rev-vdW-DF2 gives the transition state for B penetration into the Ta(110) surface (1.6 B atoms/nm², between its most stable site on the surface and that up to 2.15 Å deep) a z(B) − z(top atoms of clean surface) of -0.31 Å, a minimum B–Ta interatomic distance of 2.12 Å and a partial charge on B from Bader analysis of -1.18 e.
rev-vdW-DF2 gives the NiSi(010) slab with one B atom substituted at the Ni site 0.1 Å below its Ni/Si-terminated surface (axes b < a < c) a z(B) − z(top atoms of clean surface) of -0.70 Å, an off-site displacement of B of 0.72 Å, a minimum B–Si interatomic distance of 2.03 Å, a minimum B–Ni interatomic distance of 2.15 Å, a partial charge on B from Bader analysis of -1.18 e and a max. host atom displacement of 0.51 Å.
rev-vdW-DF2 predicts that a substitutional B impurity at a lattice site 2.1 Å beneath the (110) surface of Mo has a z(B) − z(top atoms of clean surface) of -2.76 Å, an off-site displacement of B of 0.66 Å, a minimum B–Mo interatomic distance of 2.16 Å, a partial charge on B from Bader analysis of -0.70 e and a max. host atom displacement of 1.13 Å.